First-principles data

amorphous form of Ga2O3, Ga atom (neighbours O at 1.82, 1.84, 1.84 and 1.87 Å; nearest metal Ga at 3.06 Å; 4.54 Å from the defect) at an O vacancy (charge +1; the missing O was bonded to 3 Ga; nearest metals Ga at 1.7 Å, Ga at 2.5 Å, Ga at 2.6 Å, Ga at 3.6 Å and Ga at 3.6 Å) | HSE06 on r2SCAN geometries (remark: a learned potential made the glass; this form is never the stable one in HSE06) | s-projected atomic spin population (PAW sphere): 0.003 electrons | p contribution to the atom's net spin in its projector augmented-wave (PAW) sphere: 0.002 electrons | d component of the site-projected spin magnetisation (PAW sphere): 0.001 electrons
amorphous InGaZnO4 (cooled at 3 K/ps), Ga atom (neighbours O at 1.84, 1.85, 1.85 and 1.88 Å; nearest metal Zn at 2.92 Å; 2.62 Å from the defect) at interstitial H (charge 0; as H on metal; nearest metals Zn at 1.7 Å, Ga at 2.1 Å, Ga at 2.6 Å, In at 2.9 Å and In at 3.3 Å) | LAK on r2SCAN geometries (remark: a learned potential made the glass; the structure isn't a minimum in HSE06; this form is never the stable one in HSE06) | s-projected atomic spin population (PAW sphere): -0.002 electrons | p contribution to the atom's net spin in its projector augmented-wave (PAW) sphere: -0.004 electrons | d component of the site-projected spin magnetisation (PAW sphere): -0.001 electrons